DFT results

HSE06 on r2SCAN geometries run on amorphous In-Ga-Zn-O (In:Ga:Zn = 1:2:1), O atom (bonded to 3 Ga; 3.35 Å from the defect) at interstitial H (charge +1; as a hydroxyl; nearest metals In at 2.5 Å, Ga at 2.5 Å, In at 2.6 Å, Ga at 3.0 Å and Ga at 3.0 Å) (remark: such values missed their lab check; a learned potential made the glass; includes a lasting rearrangement of the glass) finished: C_Q(¹⁷O) = 5.54 MHz
harmonic transition-state theory on optB88-vdW//rev-vdW-DF2 run on cyclo[CH(O)CH₂CH₂CHCHCH₂CH₂CH]* → cyclo[CCH₂CH₂CHCH(O)CH₂CH₂CH]* + H* on Ir(211) (remark: the same calculation in rev-vdW-DF2 missed its lab check on barriers) finished: log10(k1/s⁻¹), forward step, T = 200 °C = 12.1, log10(k1/s⁻¹), forward step, T = 300 °C = 12.3, log10(k1/s⁻¹), forward step, T = 400 °C = 12.5, log10 of the reverse rate constant in s⁻¹ at 300 °C, per site at unit coverages = 6.1
optB88-vdW//rev-vdW-DF2 run on elementary step Al(CH₃CH(CH₂)CH₃)(Cp)* → Al(CH₃CH(CH₂)CH₃)* + (Cp)* on the mixed Al/Rh termination of RhAl(110) (remark: this method puts whole depositions too far uphill) finished: reaction energy E_rxn, non-interacting separate adsorbates = -0.10 eV
harmonic transition-state theory on r2SCAN+rVV10//rev-vdW-DF2 run on the reaction CH3N(CH2)CHCN(CH3)CH3* → CH3N(CH)CHCN(CH3)CH3* + H* on Co(0001) (remark: the same calculation in rev-vdW-DF2 missed its lab check on barriers) finished: log10(k1/s⁻¹), forward step, T = 200 °C = 8.0, log10(k1/s⁻¹), forward step, T = 300 °C = 8.9, log10(k1/s⁻¹), forward step, T = 400 °C = 9.5, log10 of the reverse rate constant in s⁻¹ at 300 °C, per site at unit coverages = 7.3
ωB97M-V//ωB97X-D3(BJ) run on gas-phase reaction NbCl₅ + HCOOH → Nb(HCOO)Cl₄ + HCl (remark: this method missed its lab check on transition metals' reaction enthalpies) finished: heat of reaction ΔH at 298 K = -19.7 kJ/mol, Gibbs free energy of reaction at 100 °C and 1 bar = -11.1 kJ/mol, Gibbs free energy of reaction at 200 °C and 1 bar = -9.1 kJ/mol, Gibbs free energy of reaction at 300 °C and 1 bar = -7.3 kJ/mol, Gibbs free energy of reaction at 400 °C and 1 bar = -5.6 kJ/mol
HSE06 on r2SCAN geometries run on amorphous-phase InGaZnO₄, O atom (bonded to 3 In and 1 Ga; 3.43 Å from the defect) at interstitial H (charge -1; as a hydroxyl; nearest metals Ga at 2.2 Å, Ga at 2.5 Å, Ga at 2.7 Å, Zn at 2.8 Å and In at 3.0 Å) (remark: such values missed their lab check; a learned potential made the glass; metals trap two of the electrons, and in HSE06 such forms are almost never as stable as charge +1; includes a lasting rearrangement of the glass) finished: C_Q(¹⁷O) = -2.69 MHz
HSE06 ΔSCF on r2SCAN geometries run on amorphous ternary oxide containing gallium and zinc in a mole ratio of 2 to 1, defect-free, quenched sample 2 (remark: such values missed their lab check; a learned potential made the glass) finished: change in the average O 1s − Ga 2p binding energy difference relative to crystalline β-Ga₂O₃ = -0.18 eV, mean O 1s − Zn 2p core-level binding energy difference minus that of crystalline ZnO = 0.01 eV
r²SCAN run on interstitial N at the coincidence interface of B20 CoSi(001) with Ta-terminated WC-type TaN(0001), most stable site, one solute atom per 1.54 nm², matched at 8:21 surface cells, rotated by 0°, TaN strained by -0.5% and -1.5% (remark: an idealized interface, with no sites tried inside the TaN; the host has moments that may be an artifact; the interface was relaxed in a higher electronic state) finished: shortest N-Si distance from the solute = 1.77 angstrom, shortest N-Co distance from the solute = 2.00 angstrom, shortest N-Ta distance from the solute = 2.02 angstrom, Bader charge of the N solute = -1.88 e, Voronoi volume VV of solute N = 9.4 Å³